La6Ir2Pt (space group P-31m) | DFT (r2SCAN) | plasma frequency 2.70 eV | rms Fermi velocity 3.61 ×10⁵ m/s | resistivity times mean free path 25.8 ×10⁻¹⁶ Ω m² | lowest plasma frequency 2.52 eV | highest plasma frequency 3.05 eV | resistivity times mean free path along best axis 21.6 ×10⁻¹⁶ Ω m²
Bi2Pt3Te2 (space group C2/m, monoclinic) | DFT (r2SCAN) | field gradient Vzz (Bi) -15.5 ×10²¹ V/m² | field gradient's asymmetry (Bi) 0.94 | quadrupole coupling size (Bi) 158 MHz | highest NQR line (Bi) 24.3 MHz | field gradient Vzz (Te) 17.9 ×10²¹ V/m² | field gradient's asymmetry (Te) 0.78
AcNiH4 (space group P21/m) | DFT (r2SCAN) | volume 11 Å³/atom
RuZrB4 (space group Pbam, orthorhombic) | DFT (r2SCAN) | absorption of a small sphere in water (400 to 700 nm) 14 μm²/μm³ | absorption of a small sphere in water (700 to 1350 nm) 5.3 μm²/μm³
CuAg2HF6 (space group Pmn21, orthorhombic) | DFT (r2SCAN) | mean electron effective mass 3.60 m_e
Pd4Hf3P4 (space group Pm, monoclinic) | DFT (r2SCAN) | electrons per atom (filled shells, Hf 5d) 3.1 | band centre from the Fermi level (filled shells, Hf 5d) -3.51 eV | electrons per atom (filled shells, Pd 4d) 9.2 | band centre from the Fermi level (filled shells, Pd 4d) -4.05 eV | electrons per atom (filled shells, P 3p) 3.8 | band centre from the Fermi level (filled shells, P 3p) -4.47 eV
Mo6InTe6 (space group C2/m, monoclinic) | r²SCAN+rVV10 | plasma frequency 1.38 eV | rms Fermi velocity 2.14 ×10⁵ m/s | resistivity times mean free path 61.7 ×10⁻¹⁶ Ω m² | lowest plasma frequency 0.47 eV | highest plasma frequency 1.91 eV | resistivity times mean free path along best axis 38.1 ×10⁻¹⁶ Ω m²
BiCu2Pd9 (space group P4/mmm, tetragonal) | DFT (r2SCAN) | theoretical band gap 0.0 eV
ThB4 (space group P4/mbm, tetragonal) | DFT (r2SCAN) | plasma frequency 4.87 eV | rms Fermi velocity 6.77 ×10⁵ m/s | resistivity times mean free path 14.7 ×10⁻¹⁶ Ω m² | lowest plasma frequency 4.09 eV | highest plasma frequency 6.14 eV | resistivity times mean free path along best axis 9.64 ×10⁻¹⁶ Ω m²
AuAg2Ca3 (space group Cmmm, orthorhombic) | DFT (r2SCAN) | elastic constant (C11) 69.3 GPa | elastic constant (C12) 31.0 GPa | elastic constant (C13) 34.0 GPa | elastic constant (C22) 65.5 GPa | elastic constant (C23) 33.3 GPa | elastic constant (C33) 67.3 GPa
Zr2S2IBr (space group Pmm2) | r²SCAN+rVV10 | theoretical band gap 0.0 eV
NaVO(AsO4) (space group P21/c) | r²SCAN+U | field gradient Vzz (Na) 1.34 ×10²¹ V/m² | field gradient's asymmetry (Na) 0.23 | quadrupole coupling size (Na) 3.37 MHz | highest NQR line (Na) 1.70 MHz | field gradient Vzz (V) 2.70 ×10²¹ V/m² | field gradient's asymmetry (V) 0.12